First-principles data

compound & symmetry & case & functional & remark & result \\
\hline
3C-SiC & - & Zr incorporated on the C sublattice (Zr(C)), relaxed off-site Zr, interstitial–vacancy-like configuration, defect charge +2, excluding scattering by free electrons and holes & PBEsol (partly with r2SCAN force constants) + T-matrix and Boltzmann transport & the same calculation in r2SCAN missed its lab check on dopants that give free carriers; the defect's scattering is probably a little low; may not be converged in the phonon mesh; rough, as it's largely extrapolated to long waves; from a small supercell, whose images affect the defect strongly & lattice part of the thermal conductivity at 300 K with 1 × 10²¹ defects per cm³ 48.2 W/(m·K) \\
wurtzite AlN & - & Zr incorporated on the Al sublattice (Zr(Al)), charge +1, defect conc. 1E20 cm-3, w/o free-carrier scattering & r2SCAN + T-matrix and Boltzmann transport & this method missed its lab check on dopants that give free carriers; the defect's scattering is probably a little low & lattice thermal conductivity perpendicular to the c axis at 300 K 142 W/(m·K); κL ∥ c at 300 K 138 W/(m·K) \\
sapphire (Al₂O₃) & - & N incorporated on the O sublattice (N(O)), neutral defect, S = 1/2, directionally averaged & r2SCAN + T-matrix and Boltzmann transport & this method missed its lab check; leaves out scattering by the defect's spin or reorientation & lattice thermal conductivity at 300 K for a defect concentration of 1 × 10¹⁷ cm⁻³ 39.5 W/(m·K); lattice thermal conductivity κL (300 K, 1e18 defects/cm³) 39.5 W/(m·K); κL at 300 K with 1 × 10¹⁹ defects/cm³ 39.4 W/(m·K); κph (T = 300 K, N_def = 1 × 10²⁰ cm⁻³) 38.4 W/(m·K); lattice part of the thermal conductivity at 300 K with 1 × 10²¹ defects per cm³ 32.4 W/(m·K) \\
ZnInGaO4 & R3m & As on Ga's site, ordered model, charge +2, no free-carrier scattering, 1e20 defects/cm³, averaged over directions & r2SCAN + T-matrix and Boltzmann transport & this method missed its lab check on dopants that give free carriers; the real, disordered material conducts heat much less well & κL (300 K, defect mass perturbation only) 24.8 W/(m·K) \\
cubic C & No. 227 & Al interstitial defect (Alᵢ), defect charge +2, spin moment 1 μB, phonon-electron scattering not included & PBEsol (partly with r2SCAN force constants) + T-matrix and Boltzmann transport & the same calculation in r2SCAN missed its lab check on dopants that give free carriers; leaves out scattering by the defect's spin or reorientation; from a small supercell, whose images affect the defect strongly & lattice thermal conductivity at 300 K for a defect concentration of 1 × 10¹⁷ cm⁻³ 2290 W/(m·K); lattice thermal conductivity κL (300 K, 1e18 defects/cm³) 2130 W/(m·K); κL at 300 K with 1 × 10¹⁹ defects/cm³ 1390 W/(m·K); κph (T = 300 K, N_def = 1 × 10²⁰ cm⁻³) 559 W/(m·K) \\
alpha-Ga2O3 & R-3c & interstitial Li, charge +1, no free-carrier scattering, 1e20 defects/cm³ & HSE06 (partly with r2SCAN force constants) + T-matrix and Boltzmann transport & the same calculation in r2SCAN missed its lab check on dopants that give free carriers; the defect's scattering is probably a little low & lattice thermal conductivity perpendicular to the c axis at 300 K 13.4 W/(m·K); κL ∥ c at 300 K 14.6 W/(m·K) \\